Calculated properties

[PBEsol on HSE06 geometries] 4H-silicon carbide, Zn-on-Si substitution, 4H polytype, charge 0, spin 1, on the hexagonal site of Si, about Cs symmetry, nucleus: C with 3 Si at 1.85 to 1.87 Å and 1 Zn at 2.12 Å, with the most spin: isotropic HFCC for ¹³C = 11.3 MHz, dipolar ¹³C hyperfine coupling constant T (A∥ = a_iso + 2T) = 12.6 MHz, Voronoi spin population of the atom = 0.294 electrons